With r²SCAN, we obtain for B on C's site with added H near the interface of SiO2 on 4H-SiC(11-20) (2.2 Å into the 4H-SiC from interface 1) (remark: one site in one model; one charge is only metastable; the passivant doesn't stay bonded at the defect; includes a wider rearrangement of the stack; its depth differs with its charge; the same calculation in HSE06 missed its lab check) a thermodynamic transition level ε(+2/+1) relative to the 4H-SiC valence band maximum of -0.36 eV and a thermodynamic transition level ε(+2/0) relative to the 4H-SiC valence band maximum of -0.16 eV.